AM05 gives cubic AgFe$_{3}$ (Pm-3m) a density of states within about 0.4 eV of the Fermi energy of 0.975 states/eV per atom, a spin polarization around the Fermi energy of -55.14 % and a largest local spin magnetic moment μ$_{spin}$ of 2.558 μB.